- clean (110) surface of tungsten, reaction Hf(NMe2)4 → Hf(NMe2)3* + NMe2* (Hf(NMe2)4 = tetrakis(dimethylamido)hafnium) at a full inhibitor layer of butanethiol (bound by BuSH → C4H9* + S* + ½ H2; 2.7 per nm²), less one molecule per cell,, surface cell area 1.48 nm²: r2SCAN+rVV10 length of the reacting Hf–N bond in the transition-state structure 2.91 Å, length of the reacting N–W bond in the transition-state structure 2.09 Å